{"compound": "Nb1 S2", "space_group": "I41/a", "method": "HSE06", "calculated minimum direct band gap [eV]": 0.826}
{"compound": "Al1 Mn2 Si1", "space_group": "I4/mmm", "system": "AFM stacking of FM (100) layers", "method": "r²SCAN", "mean atomic volume [A^3/atom]": 13.0}
{"compound": "tetragonal SrMoO3", "method": "PBEsol+DMFT", "largest screened d-shell local moment in the paramagnetic phase [Bohr magnetons]": 0.452, "highest instantaneous on-site magnetic moment of the d electrons [Bohr magnetons]": 1.751, "quasiparticle mass enhancement 1/Z": 1.461}
{"compound": "Bi1 Fe1 O6 Sr1 Zr1", "space_group": "R3", "method": "B1WC", "remark": "not the ground state", "largest on-site spin moment [Bohr magnetons]": 4.156}
{"compound": "Ag1 Al1 Se4 Zr1", "space_group": "I-4", "method": "PBEsol", "remark": "doubtful", "harmonic average of the effective mass of holes over crystal directions [m_e]": 0.947}
{"compound": "Bi2 Cd1 Hf6", "space_group": "P-62m", "method": "LDA", "DOS within ~0.2 eV of EF [states/eV per atom]": 0.559}
{"compound": "Fe1 Ge2 Lu1", "space_group": "Cmcm", "system": "-4.5% (001) biaxial strain", "method": "r2SCAN+rVV10", "mean atomic volume [A^3/atom]": 16.5}
{"compound": "Ba1 Rh2 Sn1", "space_group": "P63/mmc", "system": "-2% (10-10) biaxial strain", "method": "r²SCAN", "mean atomic volume [A^3/atom]": 24.6}